Simulation summary

## an adlayer of N(CH3)2 on Si-terminated PtSi(011) (axes b < a < c), 1.58 nm² cell
rev-vdW-DF2 results
remark: the surface itself rearranges
electron work function at a surface coverage of 5.7 nm⁻²: 3.19 eV
mean Bader charge per adsorbate at 5.7 per nm²: -0.75 e

## Ni-Al compound NiAl (space group Pm-3m, #221), freestanding (111) thin film (t = 0.41 nm), 5 atomic layers, both faces Al-terminated
PBEsol on rescaled r2SCAN geometries results
remark: this method missed its lab check on elements' work functions
work function Φ: 4.49 eV

## adlayer of ZrCp on Si-terminated ZrSi2(021) (axes c < a < b), 0.92 nm² cell
rev-vdW-DF2 results
electron work function at a surface coverage of 1.1 nm⁻²: 4.39 eV
mean Bader charge per adsorbate at 1.1 per nm²: 0.92 e
electron work function at a surface coverage of 2.2 nm⁻²: 4.11 eV
mean Bader charge per adsorbate at 2.2 per nm²: 0.85 e
electron work function at a surface coverage of 3.3 nm⁻²: 3.52 eV
mean Bader charge per adsorbate at 3.3 per nm²: 0.71 e

## titanium nitride (TiN) (space group Fm-3m, #225), freestanding (100) thin film (t = 0.64 nm), 3 atomic layers, with 5.6 O atoms/nm² adsorbed in an ordered layer on the top face
PBEsol on rescaled r2SCAN geometries results
remark: this method missed its lab check on elements' work functions; partly reconstructed from the ideal cut
work function Φ averaged over both faces: 4.95 eV

## surface-bound OH on the Si-terminated (112) plane of tetragonal-phase WSi2, 1.24 nm² cell
rev-vdW-DF2 results
remark: the surface itself rearranges; at best metastable in rev-vdW-DF2; lies above a mixture of thinner and denser layers in rev-vdW-DF2
electron work function at a surface coverage of 12.9 nm⁻²: 3.95 eV
mean Bader charge per adsorbate at 12.9 per nm²: -0.81 e

## adlayer of vtms on Cu(111), 0.9 nm² cell, vtms: vinyltrimethylsilane, SiC5H12
rev-vdW-DF2 results
remark: at best metastable in rev-vdW-DF2
electron work function at a surface coverage of 3.3 nm⁻²: 3.52 eV
mean Bader charge per adsorbate at 3.3 per nm²: -0.16 e

## AlF/W(110), 1.14 nm² cell
rev-vdW-DF2 results
remark: lies above a mixture of thinner and denser layers in rev-vdW-DF2
electron work function at a surface coverage of 3.5 nm⁻²: 4.84 eV
mean Bader charge per adsorbate at 3.5 per nm²: 0.64 e
electron work function at a surface coverage of 5.3 nm⁻²: 4.79 eV
mean Bader charge per adsorbate at 5.3 per nm²: 0.59 e

## CHC adlayer on Mo/Si-terminated t-MoSi2(110), 1.25 nm² cell
rev-vdW-DF2 results
remark: at best metastable in rev-vdW-DF2; lies above a mixture of thinner and denser layers in rev-vdW-DF2
electron work function at a surface coverage of 7.2 nm⁻²: 4.38 eV
mean Bader charge per adsorbate at 7.2 per nm²: -1.10 e

## CH3/Mo(321), 1.11 nm² cell
rev-vdW-DF2 results
electron work function at a surface coverage of 7.2 nm⁻²: 3.82 eV
mean Bader charge per adsorbate at 7.2 per nm²: -0.49 e
electron work function at a surface coverage of 9.0 nm⁻²: 3.80 eV
mean Bader charge per adsorbate at 9.0 per nm²: -0.47 e
electron work function at a surface coverage of 9.9 nm⁻²: 3.73 eV
mean Bader charge per adsorbate at 9.9 per nm²: -0.49 e

## one Mo atom on free-standing monolayer graphene with a V2 defect singly H-terminated at all 4 rim sites, where it lands, in a periodic sheet of 74 atoms
r2SCAN+rVV10 results
adatom-side work function: 4.05 eV

## pseudomorphic Ni on Pd(111), 3 monolayers
r2SCAN+rVV10 results
remark: the program warned about an electronic state; the slab's magnetism may be an artefact
Φ: 4.37 eV
minimum first-layer–substrate Pd distance: 2.57 Å
net atomic charge from Bader analysis, per first-layer atom: 0.19 e
magnitude of the Hirshfeld spin moment per top-layer atom: 0.98 μB
d-band center of the top layer relative to the Fermi level: -1.77 eV

## Al (space group Fm-3m, #225), unsupported nanowire of diameter 0.45 nm with its axis along [100], made, 4 atoms per repeat
PBEsol on rescaled r2SCAN geometries results
remark: this method missed its lab check on elements' work functions; run without spin, though it may be magnetic
work function Φ: 4.19 eV